Crystal	Case	Theory	Remark	¹⁷O C_Q [MHz]
amorphous ternary oxide containing indium and zinc in a mole ratio of 5 to 1	O atom (bonded to 2 In and 1 Zn at 1.93 to 2.10 Å), defect-free quenched configuration #7	HSE06 on r²SCAN geometries	such values missed their lab check; a learned potential made the glass	4.75